DFT results

[HSE06] SrIrRhS6 in P312: density of states within about 0.2 eV of the Fermi level = 0.331 states/eV per atom